Within DFT-r2SCAN, V4Fe3Co (space group P4/mmm) (remark: doubtful) is found to have an average DOS within approximately ±0.4 eV of the Fermi level of 0.889 states/eV per atom, a spin polarization near E_F of 38.80 % and a highest spin moment of any atom of 2.337 μB.